First-principles data

DFT (LDA) predicts that Br$_2$I$_6$NbTa (#5) (remark: doubtful: the gap is so narrow that the bands may be inverted) has a hole effective mass (harmonic mean over directions) of 0.762 m₀.

DFT-r2SCAN predicts that Ag$_2$Au$_2$Ga (#127) (ε_[110] = -1%, uniaxial) has an avg. transverse strain ε$_T$ of 0.464 %.

PBEsol+DMFT gives Hf4VCrN4 (Cm) a maximum long-time d-shell magnetic moment in the paramagnetic phase of 0.514 μB, a largest instantaneous d-shell magnetic moment of 2.019 μB and a quasiparticle mass enhancement of 1.346.

MACE-MPA-0 (machine-learned potential) gives Ga2TaSbO8 (Cmmm) (remark: without LO-TO splitting) a highest optical phonon frequency at Γ of 785 cm-1.

rev-vdW-DF2 gives Al$_2$Au$_2$Mg$_2$Sr (#166) a ΔH$_f$ of -0.47 eV atom⁻¹.

DFT-HSE06 gives NiAs-type BaO (P63/mmc) a calculated smallest direct gap of 3.868 eV. Experimentally, BaO (NaCl type, Fm-3m) has a smallest direct gap of 3.98 eV (single crystal, 2 K, direct gap at X point).

vdW-DF-cx predicts that AlNb$_4$Ru$_5$ (#123) (remark: doubtful: it includes the strain energy of another functional's geometry) has a ΔH$_f$ of -0.29 eV atom⁻¹.

DFT-HSE06 gives As$_2$O$_6$Pb (#162) an electron effective mass of 0.36 m₀.